Formula & Case & Method & Remark & Result \\
\hline
F dopant at the O site of amorphous In-Ga-O with cation ratio In:Ga = 2:1 & charge -1, as a fluoride ion, with two electrons trapped near it, with F bonded to Ga at 1.88 Å, In at 2.27 Å & r²SCAN & a learned potential made the glass; in a larger cell the conduction band may take its electrons; the ion has left its site, so it's more like an interstitial near a neutral vacancy & wavenumber of the highest harmonic normal mode of the defect in a frozen host 471 cm^-1; Bader charge on that F atom -0.82 e \\
O vacancy near the interface of SiO$_2$ on polar GaN surfaces & 6.1 Å into the amorphous SiO2 from interface 1, the Ga face, (0001), of GaN against SiO2, total charge 0, reaction: Si-Si + H2O → Si-OH + H-Si & r²SCAN & one path at one site in one model; may include a change elsewhere in the stack; not checked against measurements & energy barrier from the initial state to the transition state 0.95 eV; energy of the transition state relative to the final state 3.55 eV; reaction energy ΔE$_r$ (E$_{FS}$ − E$_{IS}$) -2.60 eV \\
wurtzite AlN with Sc on 16.7% of the cation sites & (0001) film at 0% biaxial strain, one quasi-random Al40Sc8N48 cell, uniform polarization reversal through the layered hexagonal structure & LDA & not checked against measurements & polarisation switching barrier 289.0 meV per formula unit; energy difference between the reversed and initial states at fixed dopant positions 0.9 meV per formula unit \\
gas-phase electron-impact dissociative ionization ZnS + e⁻ → Zn⁺ + S + 2e⁻ & - & ωB97M-V//ωB97X-D3(BJ) & not checked against measurements & 0 K thermochemical limit for the reaction 10.76 eV \\